AuLa (Cmcm) by r2SCAN+rVV10 → elongation of the Wulff shape 1.08, equilibrium morphology flatness 1.024, area fraction of the dominant facet family in the Wulff shape 39 %, ⟨γ⟩_Wulff 1.05 J/m², energy of formation of a 5 nm nanocrystal -0.638 eV atom⁻¹, sphericity of the equilibrium crystal shape 0.92
Ca2Pd3Cu (R-3m), (10-17) surface by r²SCAN → γ_surf 1.20 J/m²
Li2CsCl3 (Pbcn) by r²SCAN → cell volume per atom 26.0 Å^3/atom
(10-14)-oriented Ni3Si4 surface (R-3m) by r²SCAN (remark: on (10−14), S next to Si, H to Ni) → r2SCAN H2S* dissociation barrier 0.16 eV, r2SCAN TS energy for H2S dissociation relative to the gas-phase molecule and clean surface -0.42 eV
NaSbBr4 (P2/c) by HSE06 → theoretical direct gap E_g^dir 3.48 eV, theoretical band gap with SOC 3.20 eV
Bi2PdBa3 (Pnma) by r2SCAN+rVV10 → cell volume per atom 37.3 Å^3/atom
HgK2O2 (I4/mmm) by DD-r2SCANH with spin-orbit coupling → DD-r2SCANH minimum direct gap minus fundamental gap 0.33 eV
GaBe2CuTe4 (I-4) by derived from HSE06, and from the study of doping limits (r2SCAN, against HSE06's band edges) → width of the Fermi-level window between the doping limits 0.93 eV
gamma-iron(II) orthosilicate (Fd-3m) by r2SCAN+U → magnetization M 0.00 μB/atom
normal spinel magnesium aluminium oxide, neutral O vacancy (V_O) by r²SCAN → vacancy-induced change in total magnetic moment 0.00 μ_B
LuYO4 (Cm) by DD-RSH-CAM with spin-orbit coupling → theoretical DD-RSH-CAM minimum direct gap minus fundamental gap 0.17 eV
melilite-type distrontium magnesium disilicate by r2SCAN+rVV10 → elongation of the Wulff shape 1, equilibrium morphology flatness 1.27, area fraction of the dominant facet family in the Wulff shape 40 %, ⟨γ⟩_Wulff 1.333 J/m², energy of formation of a 5 nm nanocrystal -3.146 eV atom⁻¹, sphericity of the equilibrium crystal shape 0.95
InGaBr4 (P2/c) by r²SCAN → density ρ 3.92 g/cm³, decomposition energy ΔE_d (compound minus competing phases) -13 meV per atom, cohesion energy 2.70 eV atom⁻¹
OsTa (Pm-3m) by r²SCAN → density ρ 19.35 g/cm³, cohesion energy 8.29 eV atom⁻¹, D(E_F) 1.106 per eV per atom
Tl3Mo15Se19 (P21/m) by r²SCAN → shear elastic modulus 18 GPa, Young's modulus 47 GPa
thortveitite-type indium pyrosilicate, interstitial Ag atom (Ag_i) by r2SCAN, against HSE06's band edges → depth of the defect's deepest level from the nearer band edge 0.79 eV
trigonal V6C5 by r²SCAN → shear elastic modulus 186 GPa, Young's modulus 447 GPa
SrCa7Ta12O38 (R3), (0001) surface by r²SCAN → γ_surf 1.00 J/m²
AgCuHgSiS4 (Pc), no spin by r2SCAN+rVV10 → E_form -0.45 eV atom⁻¹
Pb3GeTe4 (Pm-3m) by HSE06 with spin-orbit coupling → HSE06+SOC band gap 0.05 eV, signed inversion gap at the HSE06 level (positive if normal, negative if inverted) 0.05 eV
PbY2S (I4_1/amd) by r²SCAN → elongation of the Wulff shape 1.08, equilibrium morphology flatness 1, area fraction of the dominant facet family in the Wulff shape 68 %, ⟨γ⟩_Wulff 0.60 J/m², energy of formation of a 5 nm nanocrystal -1.294 eV atom⁻¹, A({001})/A_total from the Wulff construction 31.6 %
Sc2Ge2O7 (P21/c) by r2SCAN+rVV10 → magnetization M 0.00 μB/atom
SnCdAg2SeS3 (Cm) by HSE06 → theoretical band gap 1.13 eV
GeTe2O6 (P2_1/c) by HSE06+D3 → E_form -1.25 eV atom⁻¹
RbNdZnSe3 (Cmcm) by r²SCAN → density ρ 4.84 g/cm³, decomposition energy ΔE_d (compound minus competing phases) 8 meV per atom
BiDy3O3 (C2/m) by HSE06 (remark: 4f levels left out) → theoretical band gap 0.69 eV
OsCd8Hg3Se12 (P1) by r2SCAN+rVV10 → shear elastic modulus 13 GPa, Young's modulus 35 GPa
double perovskite MoCaBa2O6 by HSE06 → theoretical direct gap E_g^dir 3.53 eV, theoretical band gap with SOC 3.47 eV
(0001)-oriented cuprous phosphate surface (P-3m1) by the study of adsorption in HSE06+D4 (starting from r2SCAN's structures) → H adsorption energy (HSE06+D4) 1.08 eV
Sc16MnAl47 (I4/mmm) by r²SCAN → shear elastic modulus 81 GPa, Young's modulus 188 GPa
Ca5Ge2N6 (C2/c), (11-2) surface by r2SCAN+rVV10 → ionization potential 3.62 eV
(10-10)-oriented ZnBaOTe surface (P6_3mc) by r2SCAN+rVV10 → γ_surf 0.51 J/m²